First-principles data

compound  symmetry  case  method  surface energy [J/m²]
titanium tin oxide (TiSn$_9$O$_{20}$)  C2/m  (0 1 0) surface plane, top layer 5 O, then TiSn$_9$O$_{10}$  DFT-r2SCAN  1.3